orthorhombic Pt3Ge2 in Cmcm by DFT-HSE06 (remark: not checked against measurements; the lattice has imaginary phonons at 295 K in one or more functionals) → Fermi surface area summed over both spins 23.6 Å⁻², mean Fermi velocity 8.89 ×10⁵ m/s, density of states at the Fermi level 0.292 states/(eV atom)
monoclinic CoGe by LAK (remark: not checked against measurements) → Fermi surface area summed over both spins 25.2 Å⁻², mean Fermi velocity 4.93 ×10⁵ m/s, density of states at the Fermi level 0.455 states/(eV atom)